| formula | system | theory | shortest S(adsorbate)-Al(surface) bond length [Å] | largest change in d(S–C) from the free to the adsorbed molecule [Å] | largest change in d(S–H) from the free to the adsorbed molecule [Å] | largest change in d(C–H) from the free to the adsorbed molecule [Å] |
|---|---|---|---|---|---|---|
| MeSH adsorbed on bare α-Al2O3(0001) | molecularly adsorbed at 0.73 per nm² | r2SCAN+rVV10 | 2.40 | 0.008 | 0.007 | 0.001 |